Computed values

formula  space group  theory  elastic constant C44 [GPa]  Poisson's ratio (Hill average)  longitudinal speed of sound in a polycrystal [km/s]  transverse speed of sound in a polycrystal [km/s]  elastic Debye temperature [K]
Zr3AgZn2  P4/mmm  MACE-MPA-0 (machine-learned potential)  63.30  0.341  4.335  2.131  266.4
Ag2ScInBr6  R3  PET-MAD-S 1.6 (machine-learned potential)  6.83  0.389  2.763  1.180  128.0